intermetallic HfFe5 (space group P2/m) by hybrid DFT (HSE06) => magnetization M 2.13 μB per atom
intermetallic MnAu4 (space group C2/m) by BEEF-vdW (remark: not the ground state) => magnetization M 0.00 μB per atom [experimental value: MnAu4 (I4/m): saturation moment per atom 0.83 μB (macroscopic magnetization)]
intermetallic MnCo2In (space group Fm-3m) by revTPSS => magnetization M 1.18 μB per atom
intermetallic TiAgAu (space group I4mm) by hybrid DFT (HSE06) => magnetization M 0.22 μB per atom